{"compound": "Cl solute at the (11-24)[1-100] symmetrical tilt grain boundary in hcp Ru", "system": "most stable site, one solute atom per 0.65 nm²", "method": "r2SCAN meta-GGA", "distance between the chlorine solute and its closest ruthenium neighbor [Å]": 2.31, "Q_Bader(Cl solute) [e]": -0.56, "V_Vor(Cl solute) [Å3]": 14.4}